Calculated properties

With DFT-LDA, we obtain for Cl4Cs3Rb (space group No. 229) an energy of formation of -2.2 eV/atom. Calculations on CaCu4O6Sr (space group No. 25) with MACE-MPA-0 (machine-learned potential) yield an energy of formation of -1.5 eV/atom. Calculations on Ba3Y2MoO9 (space group P-3m1) with r²SCAN-L (remark: doubtful: it includes the strain energy of another functional's geometry) yield an energy of formation of -3.1 eV/atom. Calculations on C6H6Se4 (space group No. 4) with rVV10 yield an energy of formation of 0.2 eV/atom. With BEEF-vdW, we obtain for Al4CoIr5 (space group No. 123) an energy of formation of -0.7 eV/atom. With hybrid DFT (HSE06), we obtain for TaTiPt10 (space group Pmmm) (remark: doubtful: it includes the strain energy of another functional's geometry) an energy of formation of -0.7 eV/atom. With DFT (r2SCAN), we obtain for AcBa2Cl2LaO4 (space group No. 38) an energy of formation of -3.3 eV/atom. Calculations on AgCr4Se8Zn (space group No. 216) with DFT (r2SCAN) yield an energy of formation of -0.8 eV/atom. With SevenNet-l3i5 (machine-learned potential), we obtain for AgIn4Ni (space group No. 123) an energy of formation of -0.1 eV/atom. With SevenNet-0 (machine-learned potential), we obtain for Sn2GePb (space group I-42d) an energy of formation of 0.1 eV/atom. With hybrid DFT (HSE06), we obtain for MnHg3Se4 (space group P-43m) (remark: doubtful: it includes the strain energy of another functional's geometry) an energy of formation of -0.5 eV/atom. Calculations on silver aluminum oxide (AgAlO2) (space group No. 33) with vdW-DF-C09 (remark: doubtful: it includes the strain energy of another functional's geometry) yield an energy of formation of -2.0 eV/atom. Calculations on CuIn3 (space group Pm-3m) with PET-MAD-S 1.6 (machine-learned potential) yield an energy of formation of 0.2 eV/atom. Calculations on ScCrC2 (space group P4/nmm) with mBEEF yield an energy of formation of -0.2 eV/atom. With DFT (r2SCAN), we obtain for CHfNbSi (space group No. 160) an energy of formation of -0.6 eV/atom. Calculations on PbAs (space group P-3m1) with rev-vdW-DF2 yield an energy of formation of 0.2 eV/atom.